{"formula": "monoclinic ordered Hf₀.₅Zr₀.₅O₂", "sg": "No. 7", "case": "(Hᵢ + Hᵢ) complex, polar orthorhombic phase, Hf and Zr in alternate (001) planes, charge 0, C1 symmetry, atom: one of the defect's two H, with 1 H, 1 Zr and 2 Hf as neighbours", "xc": "r²SCAN", "on-site force constant (stiffest axis, with all other atoms held) [eV/Å²]": 33.5, "on-site force constant (middle axis, with all other atoms held) [eV/Å²]": 3.18, "on-site force constant (softest axis, with all other atoms held) [eV/Å²]": 1.23, "harmonic zero-point energy with H less that with D [meV]": 71}
{"formula": "gaseous GeMeBr⁺", "case": "doublet, cation of: bromo(methyl)germanium", "xc": "ωB97X-D3(BJ)", "Ge-C distance [Å]": 1.965, "Ge-Br distance [Å]": 2.209, "Br-Ge-C angle [degrees]": 116}
{"formula": "freestanding (101)-oriented tetragonal ZrO₂ (P42/nmc) thin film with a thickness of 6 cation layers", "case": "indexed on a 3.6 × 3.6 × 5.2 Å cell, 1×2 cell, bare, doped with 2 Y for Zr and 1 O vacancy per 91 Å² cell, dopants in the outermost cation layer", "xc": "LDA on r2SCAN+rVV10 geometries", "remark": "not checked against measurements", "solution energy (taking up bixbyite Y2O3 and giving off monoclinic ZrO2) [eV per Y]": -0.751, "change on doping in the vacuum-level step (face near the dopants minus far face) [eV]": -0.38}
{"formula": "wurtzite AlN with Sc on 33.3% of the cation sites", "case": "(0001) film at +3% biaxial strain, one quasi-random Al32Sc16N48 cell, uniform polarization reversal through the layered hexagonal structure", "xc": "r²SCAN", "remark": "the same calculation in r2SCAN+rVV10 missed its lab check; real films switch at far lower fields", "intrinsic coercive field from the path's steepest slope (forward) [MV/cm]": 10.4, "intrinsic coercive field from the path's steepest slope (backward) [MV/cm]": 10.3}